Simulation summary

- low-density amorphous InGaZnO4 (5.53 g/cm³), O atom (neighbours In at 2.12 Å (which has 4 O), In at 2.13 Å (5 O), In at 2.16 Å (5 O), Zn at 2.29 Å (4 O); 2.56 Å from the defect) at interstitial H (charge -1; as H on metal; nearest metals Zn at 1.6 Å, In at 2.0 Å, Zn at 3.2 Å, Zn at 3.3 Å and In at 3.7 Å): r2SCAN (remark: not checked against measurements; a learned potential made the glass; usually not the lowest form at this charge; without the cell's charged background, about 0.2 eV higher per unit of positive charge; with the core hole its sign may differ) O 1s binding energy shift in the initial-state approximation, relative to the O mean in the pristine film -0.51 eV, initial-state O 1s core-level shift (CLS) from the same atom's binding energy in the pristine structure -0.74 eV